First-principles data

Formula  Space group  Functional  G-modulus [GPa]  Young's modulus [GPa]  Negative ratio of transverse to axial strain  Density [g cm⁻³]  Hydrostatic bulk modulus [GPa]  Universal elastic anisotropy (AU)
orthorhombic YMgB  Cmcm, orthorhombic  r2SCAN meta-GGA  43.9  105  0.20  3.55  53.0  2.1